Computed values

| crystal | symmetry | system | functional | V0 (PBEsol) [Å^3/atom] | energy of formation ΔEf (GGA-PBEsol) [eV/atom] |
|---|---|---|---|---|---|
| CsPbAsO4 | Pnma, orthorhombic | compare: structure | DFT-PBEsol | 18.79 | -1.517 |